Q: What does HSE06 give for Ga$_{6}$PSb$_{4}$As (C2, no. 5)?
A: The mixing enthalpy with respect to C2 Ga$_{6}$PAs$_{5}$ and C2 Ga$_{6}$PSb$_{5}$ is 8.733 meV per atom.